Computed values

When EuTaCN (R3m, rhombohedral) is calculated with DFT (r2SCAN), the maximum magnetic moment on an individual atom is 6.43 μB, the magnetization is 0.00 T, the absolute DOS spin polarization at E_F is 0.0 % and the energy of the lowest non-ferromagnetic order relative to the ferromagnetic state is -22 meV per magnetic atom.